Task: estimate the r2SCAN on r2SCAN+rVV10 geometries result for a surface O atom (bonded to H and Si, and to Al of the adsorbate; donating an H bond to O; level with the adsorbate-free surface's top heavy atom) beside intact adsorbed Al(OMe)3 on (101)-oriented α-cristobalite SiO2 with a single-silanol surface concentration of 4.9 × 10¹⁴ cm⁻² (adsorbed at a surface density of 0.61 × 10¹⁴ per cm²).
Answer: O Bader charge (ground state) -1.54 e and Bader charge on O in the core-hole state, including the charge of the hole -0.95 e